{"compound": "gas-phase reaction AsH3 + NH3 → AsH2(NH2) + H2", "method": "PBE0-D3(BJ)", "magnitude of the imaginary frequency at the transition state [cm^-1]": 994, "TS N-H bond distance (cleaving bond) [angstrom]": 1.128, "TS As-H bond distance (cleaving bond) [angstrom]": 2.110, "internuclear distance of the partially formed H-H bond in the activated complex [angstrom]": 1.289, "dTS(As-N), forming bond [angstrom]": 1.999}